First-principles data

magnesium orthovanadate (space group R-3m, rhombohedral) by r2SCAN → electron Frohlich coupling 6.77, mean longitudinal polar phonon 79 meV